compound	system	theory	remark	result
free-standing (001) slab of nonpolar orthorhombic (Pbcn) Hf0.5Zr0.5O2 with 6 cation layers	indexed with a = 5.0 Å, b = 5.7 Å, c = 5.2 Å, alternating Hf/Zr layers, coverage of 2 H2O per 28 Å² surface cell on each side	LDA on r2SCAN+rVV10 geometries	not checked against measurements	E_rel w.r.t. monoclinic P21/c bulk and H2O(g) at 0 K 19.7 meV per cation; E(parent bulk) − E(monoclinic P21/c bulk) 194.3 meV per cation
the gas-phase silylation SiH2Cl2 + Si2H6 → SiH3SiHCl2 + SiH4	-	PW6B95-D3(BJ)//ωB97X-D3(BJ)	not checked against measurements	ΔrH(298 K) -0.1 kJ mol⁻¹